Simulation summary

Within PBE+D3(BJ), GaB₇N₇P (Imm2) is found to have an atomic volume of 10.5 A^3/atom.